Calculated properties

monoclinic W3Co3SnGeSi2 in #6 / DFT (PBEsol) / mass per unit volume 11.30 g/cm^3 / average nearest-neighbor distance 2.325 Å / lattice constant a 5.971 Å / length of lattice vector b 3.479 Å / unit cell dimension c 6.906 Å / interaxial angle β in the conventional cell 91.82 °
spinel nickel cobalt sulfide, -0.75% biaxial strain in the (001) plane / DFT (PBEsol) / mass per unit volume 5.251 g/cm^3 / average nearest-neighbor distance 2.152 Å / smallest first-neighbour distance of nickel 2.129 Å / longest Ni bond length in the first coordination shell 2.129 Å / (001) out-of-plane strain 0.658 %
trigonal TaSi3C2Ge2 in #156 / rVV10 / mass per unit volume 5.745 g/cm^3 / average nearest-neighbor distance 2.154 Å / lattice constant a 3.044 Å / unit cell dimension c 15.65 Å / average Ta-site bond length (first coordination sphere) 2.122 Å
NbSiGeC in R3m / DFT (PBE) / mass per unit volume 4.992 g/cm^3 / average nearest-neighbor distance 2.067 Å / lattice constant a 3.499 Å / unit cell dimension c 19.35 Å / avg. NN distance at the Nb site (3 neighbors) 2.131 Å